DFT results

rVV10 gives substitutional tin on the germanium site (Sn_Ge) (site 1 of 2) in CGe3Si4 (space group P-4m2) (1 in every 12 substituted) (remark: doubtful: it includes the strain energy of another functional's geometry) a ΔE_sub of 1.0 eV.